When intermetallic V6Mo3MnCr2 (space group Cmmm) (under uniaxial strain of +1.2% in the [010] direction) is calculated with DFT-r2SCAN, the longest distance from Mn to its first shell of neighbours is 2.551 Å and the mean transverse strain is -0.473 %.
When ZnInGaS3Te (space group P1) is calculated with DFT-PBEsol, the mean electronic relative permittivity is 7.322 and the long-wavelength refractive index (mean over directions) is 2.706.